At the RPBE//rev-vdW-DF2 level, the reaction SiCH3* → CH3* + Si* on Ni-terminated δ-Ni2Si(100) (axes b < a < c) precovered with 2.9 PF3 per nm² (1.05 nm² cell) (remark: not checked against measurements) shows a ΔE<sub>rxn</sub> (species adsorbed separately) of 0.58 eV.
According to HSE06 on r²SCAN geometries, an In atom (bonded to 6 O at 2.09 to 2.27 Å) in amorphous indium-zinc oxide (1:1 In:Zn) (defect-free, quenched sample 7) (remark: such values missed their lab check, which had only other elements; a learned potential made the glass) has a ¹¹⁵In nuclear quadrupole coupling constant (C_Q) of 172 MHz.
At the r²SCAN+rVV10 level, the reaction O-H* + Hf(NMe2)4 → O-Hf(NMe2)3* + HNMe2 (first ligand exchange) on OH/H-terminated GaAs(110), with one OH per surface Ga and one H per surface As (1.35 nm² cell) (remark: not checked against measurements; a more strongly bound state lies off this path) shows a pre-reaction adsorption energy, negative when bound of -1.28 eV.
According to r²SCAN, interstitial Ar diffusion in W (No. 229) (at the highest saddle for diffusion in three dimensions, Ar next to 5 W) has a q<sub>Bader</sub>(Ar) of -0.61 e and a Bader atomic volume of argon of 11.6 Å^3.
According to transition-state theory with Eckart tunneling on PW6B95-D3(BJ)//ωB97X-D3(BJ), the ligand redistribution ReF<sub>6</sub>(g) + SiH(CH<sub>3</sub>)<sub>3</sub>(g) → ReHF<sub>5</sub>(g) + SiF(CH<sub>3</sub>)<sub>3</sub>(g) (remark: not checked against measurements; part of the path wasn't followed, so the barrier may be higher; strong spin-orbit coupling is left out) has a log10 rate constant (cm3 molecule-1 s-1, 100 °C, high-P limit) of -19.1, a log10 rate constant (cm3 molecule-1 s-1, 200 °C, high-P limit) of -18.2, a log10 rate constant (cm3 molecule-1 s-1, 300 °C, high-P limit) of -17.6 and a log10 rate constant (cm3 molecule-1 s-1, 400 °C, high-P limit) of -17.1.
At the harmonic transition-state theory on rev-vdW-DF2 level, the cleavage of CH<sub>3</sub>OH* into CH<sub>2</sub>OH* and H* on the (10-15) face of ruthenium predosed with 1.2 chd per square nanometre (1.69 nm² cell, chd: 1,3-cyclohexadiene) (remark: this method missed its lab check on clean surfaces' barriers) shows a log10(k<sub>1</sub>/s⁻¹), forward step, T = 200 °C of 8.4, a log10(k<sub>1</sub>/s⁻¹), forward step, T = 300 °C of 9.0, a log10(k<sub>1</sub>/s⁻¹), forward step, T = 400 °C of 9.4 and a log10 of the reverse rate coefficient in s⁻¹ per surface site at 300 °C, for unit coverages of the reacting species of 5.7.
According to r²SCAN molecular dynamics, the recoil ejection of Zn from the surface of reconstructed OH-terminated a-InGaZnO<sub>4</sub> surface (kick along the outward normal to the Zn atom, which has 4 Zn-O bonds to the surface and lies 1.66 Å below the highest atom, 1.16 nm² cell at 0 K, one trajectory after a recoil of 14.99 eV, the departing fragment being the kicked atoms with any ligands that hung on them, less any that have broken away) (remark: a learned potential made the glass) has a sphere-projected magnetic moment of the leaving fragment at 8.13 fs of 0.00 μ_B, a sphere-projected magnetic moment of the leaving fragment at 16.71 fs of 0.00 μ_B, a sphere-projected magnetic moment of the leaving fragment at 24.19 fs of 0.00 μ_B, a sphere-projected magnetic moment of the leaving fragment at 33.19 fs of 0.00 μ_B, a sphere-projected magnetic moment of the leaving fragment at 43.69 fs of 0.00 μ_B and a sphere-projected magnetic moment of the leaving fragment at 55.69 fs of 0.16 μ_B.
According to r²SCAN molecular dynamics, a recoiling Se atom in WSe2 (2H polytype, bonded to 3 W, 150-atom cell at 0 K, at r2SCAN+rVV10's lattice, kicked along [-0.18 -0.82 1 0.12], 50° from pointing at a bonded neighbour, on a line that passes 0.8 Å from the W atom 4.1 Å ahead, one trajectory after a recoil of 51.4 eV) has a PKA kinetic energy at t = 6.07 fs of 48.48 eV, a PKA kinetic energy at t = 8.15 fs of 46.30 eV, a PKA kinetic energy at t = 12.47 fs of 41.33 eV, a PKA kinetic energy at t = 18.24 fs of 34.75 eV, a PKA kinetic energy at t = 27.93 fs of 14.97 eV and a PKA kinetic energy at t = 41.49 fs of 6.80 eV.
At the ωB97M-V//r²SCAN+rVV10 level, the reaction Zr(CH3CN)2* + 4 F* → Zr vacancy + ZrF4(CH3CN)2(g) at a top Zr atom (originally bonded to 6 F) on β-ZrF<sub>4</sub>(100) surface (1.54 nm² cell) (remark: not checked against measurements) shows an etch product desorption energy of 4.79 eV.
At the r²SCAN+rVV10//rev-vdW-DF2 level, CH<sub>3</sub>CH(CH<sub>3</sub>)OH* → CH<sub>3</sub>CH(CH<sub>2</sub>)OH* + H* on Ir(111) at an hfac precoverage of 1.9 nm⁻² (1.61 nm² cell, hfac: hexafluoroacetylacetonate) (remark: the same calculation in rev-vdW-DF2 missed its lab check on clean surfaces' barriers; the clean surface's cell may differ in width) shows an E<sub>TS</sub>(covered) − E<sub>TS</sub>(clean), both relative to the gas phase of -0.29 eV.
At the r²SCAN+rVV10 level, HfO<sub>2</sub>:Gd,F (Pbcn, Gd cation fraction 6.25%, F anion fraction 3.12%) (stress-free, one quasi-random Hf30Gd2O62F2 cell) (remark: not checked against measurements) shows an energy above the polar orthorhombic phase (Pca2_1) of 75.4 meV per formula unit.
At the HSE06 level, Bi on Al's site in rhombohedral LaAlO3 (R-3c) (in its lowest form at each charge) (remark: rough, as the host's stress is far from linear; not checked against measurements) shows a lowest principal elastic dipole moment at charge 0 (positive sign: defect expands the lattice) of 27.1 eV, a P<sub>2</sub> (q = 0), elastic dipole tensor eigenvalue with P<sub>1</sub> ≤ P<sub>2</sub> ≤ P<sub>3</sub> (positive for expansion) of 44.3 eV and a highest principal component of the elastic dipole tensor, P<sub>max</sub> (charge state 0, positive for expansion of the host) of 44.3 eV.
At the DD-RSH-CAM level, Pt substituting for Sc (Pt<sub>Sc</sub>) in Al<sub>7</sub>ScN<sub>8</sub> (No. 8) (an ordered alloy) shows a nearest-neighbour Pt–N distance, charge state -3 of 2.06 angstrom and a magnitude of the Pt displacement from its lattice site for defect charge -3 of 0.65 angstrom.
According to r²SCAN+rVV10//rev-vdW-DF2, an adlayer of AlF on Al-terminated D023-ZrAl<sub>3</sub>(110) (1.47 nm² cell) (remark: not checked against measurements; lies above a mixture of thinner and denser layers in rev-vdW-DF2) has an average binding energy per adsorbate at 2.0 per nm², with negative meaning bound of -2.28 eV, an average binding energy per adsorbate at 4.1 per nm², with negative meaning bound of -2.27 eV, an average binding energy per adsorbate at 6.1 per nm², with negative meaning bound of -2.31 eV and an average binding energy per adsorbate at 8.2 per nm², with negative meaning bound of -2.36 eV.
According to RPBE//rev-vdW-DF2, Al-terminated NiAl(100) with an adlayer of O atoms (1.0 nm² cell) (remark: not checked against measurements; the surface itself rearranges; lies above a mixture of thinner and denser layers in rev-vdW-DF2; may be far too high, as forms that rebuild the surface were set aside) has an average formation energy per adsorbate at a coverage of 9.0 nm⁻², relative to gas-phase O<sub>2</sub> of -4.06 eV and an average formation energy per adsorbate at a coverage of 10.0 nm⁻², relative to gas-phase O<sub>2</sub> of -3.97 eV.
According to ωB97X-D3(BJ), the gas-phase protolysis Pt(CH3)3Cp + CH3CH2OH → Pt(CH3CH2O)(CH3)2Cp + CH4 has a ΔS of reaction at 1 bar and 298 K of -42.0 J/(mol K) and a ΔZPVE from reactants to products of -4.2 kJ mol⁻¹.
According to r²SCAN-D4//ωB97X-D3(BJ), the reactant complex of the gas-phase abstraction Rh(EtCp)(CO)2 + CH3 → Rh(cyclo[C(CH2CH2)CHCHCHCH])(CO)2 + CH4 (doublet) (remark: not checked against measurements) has an enthalpy at 298 K with respect to the infinitely separated reactants of -2.9 kJ mol⁻¹.
According to r²SCAN on r²SCAN+rVV10 geometries, a surface Zr atom (bonded to 6 O, and to O of the adsorbate; 1.1 Å below the adsorbate-free surface's top heavy atom) beside the adsorbed product of the step O-Hf(NMe2)3* + H2O → O-Hf(NMe2)2(OH)* + HNMe2 (earlier: Hf(NMe2)4 binds at O-H and loses NMe2 as HNMe2) on ZrO<sub>2</sub>(001) (monoclinic, hydroxylated, bridging OH at 7.5 nm⁻²) (coverage 0.93 per nm²) (remark: the product may have lower forms) has a Bader effective charge of zirconium in the ground state of 2.67 e and a Bader charge on Zr in the core-hole state, including the charge of the hole of 2.72 e.
According to HSE06, interstitial H near the a-HfO<sub>2</sub>/a-SiO<sub>2</sub> interface (0.8 Å into the amorphous HfO2 from interface 1, bonded to 1 O at charge +1, bonded to 2 Hf at charge -1) (remark: one site in one model; the H stays a proton, with its electrons on the stack's own atoms; this method missed its lab check) has an isotropic hyperfine coupling constant A<sub>iso</sub> of the 177Hf nucleus with the most spin density, charge state 0 of 69.1 MHz.
According to r²SCAN+rVV10, the ligand transfer O* + BF3 → O-BF2* + F*, which hands F to a top Y atom (originally bonded to 5 O) on clean (111) surface of bixbyite Y<sub>2</sub>O<sub>3</sub> (1.94 nm² cell) (remark: the ligand ends on another atom) has a F-Y distance of the target bond in the product of 4.19 angstrom and a length of the newly formed B-O bond in the product of 1.33 angstrom.
According to DD-PBE0 on HSE06 geometries, Ni in an interstitial position adjacent to a substitutional Zn atom (Ni<sub>i</sub>–Zn<sub>Si</sub>) in diamond cubic Si (No. 227) (charge 0, spin 1, about C3v symmetry, nucleus: Si with 4 Si at 2.34 to 2.37 Å and 1 Ni at 2.59 Å, 2.59 Å from the atom with the most spin, mean of 3 alike) (remark: the ground state is unsure; the isotropic part lacks core polarization) has an A<sub>iso</sub>(²⁹Si) of 3.41 MHz and an anisotropic ²⁹Si hyperfine constant b (A∥ = a + 2b) of 0.65 MHz.
At the r²SCAN-D4/SMD//B3LYP-D4 with no outer waters and a literature proton hydration energy level, [Ru(C<sub>3</sub>H<sub>4</sub>N<sub>2</sub>)<sub>2</sub>(H<sub>2</sub>O)<sub>4</sub>]³⁺(aq) ⇌ [Ru(C<sub>3</sub>H<sub>4</sub>N<sub>2</sub>)<sub>2</sub>(OH)(H<sub>2</sub>O)<sub>3</sub>]²⁺(aq) + H⁺(aq) (ligand, in any protonation state: imidazole) (remark: the same calculation in ωB97M-V/SMD missed its lab check; the method's mean absolute error on like measurements is 4.0 log units) shows a pKa (25 °C) of -6.3.
According to r²SCAN, F in an interstitial position (F<sub>i</sub>) in alpha-Ga<sub>2</sub>O<sub>3</sub> (No. 167) (charge -1) has a shortest F–Ga distance around F (×2) of 1.89 angstrom, a F–Ga stretching force constant for the 2 nearest Ga neighbors of 8.0 eV/Å², a shortest F–O distance around F (×6) of 2.28 angstrom and a F–O stretching force constant for the 6 nearest O neighbors of 6.9 eV/Å².
At the r²SCAN level, a Ga atom (bonded to 4 O; 3.81 Å from the defect) at an O vacancy holding one H (charge -1; as H on metal; the missing O was bonded to 1 In and 2 Ga; nearest metals Ga at 1.8 Å, Ga at 2.0 Å, In at 2.5 Å, Zn at 3.3 Å and Ga at 3.4 Å) in amorphous In-Ga-Zn oxide (In:Ga:Zn = 1:4:1) (remark: not checked against measurements; a learned potential made the glass; it may ionize in a larger cell; metals trap two of the electrons, and in HSE06 such forms are almost never as stable as charge +1; without the cell's charged background, about 0.2 eV higher per unit of positive charge; with the core hole its sign may differ) shows a Ga 1s binding energy shift in the initial-state approximation, relative to the Ga mean in the pristine film of 0.01 eV and a Ga 1s BE shift (initial state only, same atom, defective minus pristine) of 0.04 eV.
According to rev-vdW-DF2, an ordered monolayer of the alkyne C20H38 (R-C≡CH → RCC* + ½ H2, R = octadecyl) on bare Pt(111) surface (3.75 molecules per nm², 1 per cell) (remark: this kind of calculation missed its lab check; such tilts were far too large) has a chain tilt angle from the surface normal of 49 °.
At the DD-RSH-CAM level, P substituting for S (P<sub>S</sub>) in zinc-blende ZnS (remark: this method missed its lab check on levels) shows a luminescence band width at 300 K for capture of an electron by the defect with charge 0 of 0.41 eV.
At the harmonic transition-state theory on rev-vdW-DF2 level, the reaction Rh(MeCp)(chd)* → Rh(cyclo[C(CH2)CHCHCHCH])(chd)* + H* on Rh(211) (chd: 1,3-cyclohexadiene) (remark: this method missed its lab check on barriers; an adsorbate's ring lies on the surface, and has nearly left its metal) shows a log10(k<sub>1</sub>/s⁻¹), forward step, T = 200 °C of 9.0, a log10(k<sub>1</sub>/s⁻¹), forward step, T = 300 °C of 9.7 and a log10(k<sub>1</sub>/s⁻¹), forward step, T = 400 °C of 10.1.
According to HSE06, B in an interstitial position (B<sub>i</sub>) in orthorhombic Sb<sub>2</sub>Se<sub>3</sub> (with the pure elements as reservoirs) (remark: a lower state may be missing; not checked against measurements) has a defect formation energy at mid-gap of 0.84 eV, a favored charge state for the Fermi level at the gap center of 1 e, an E<sub>f</sub>(q = +3, E<sub>F</sub> = E<sub>VBM</sub>) of -0.92 eV, an E<sub>f</sub>(q = +1, E<sub>F</sub> = E<sub>VBM</sub>) of 0.12 eV and an E<sub>f</sub>(q = -1, E<sub>F</sub> = E<sub>VBM</sub>) of 2.69 eV.
According to r²SCAN+rVV10, Re substitutional at the In site of freestanding single-layer InSe (remark: such values missed their lab check) has a (0/-1) thermodynamic transition level above the valence band edge of 1.99 eV, a (0/-1) thermodynamic transition level below the conduction band edge of 0.08 eV and a (0/-1) charge transition level relative to the vacuum level of -4.28 eV.
According to LC-ωPBE-D3(BJ)/SMD//B3LYP-D4, the HF<sub>2</sub>⁻ etching of the Si-H bond of the SiH<sub>2</sub>(CH<sub>3</sub>)-H cluster (model for H-rich SiC or SiCO) in water (3 further explicit waters, etchant at 1 mol/L, associative path) (remark: this method missed its lab check) has an overall free-energy barrier ΔG‡ (25 °C, largest climb from the reactants or any earlier minimum) of 84.1 kJ mol⁻¹ and a decadic logarithm of the Eyring–Polanyi rate per bond in s⁻¹ at 25 °C with etchant at 1 mol dm⁻³ of -1.9.
At the r²SCAN-D4/SMD//B3LYP-D4 level, the Si–C bond-breaking reaction of SiF<sub>3</sub>-C(SiH<sub>3</sub>)<sub>3</sub> (a cluster modeling SiC or SiCO) with F⁻ in water (3 further explicit waters, etchant at 1 mol/L, associative path) (remark: this method missed its lab check) shows a Gibbs free energy of the product complex relative to the separated reactants at 25 °C of -105.0 kJ mol⁻¹.
According to DD-r²SCAN, Bi on Al's site in corundum (Al2O3) (net spin 1 μB at charge +1 and 0 μB at charge 0) has a configuration coordinate displacement ΔQ for the +1/0 transition of 2.19 amu^½ Å and a largest single-atom relaxation between charge states +1 and 0 of 0.12 angstrom.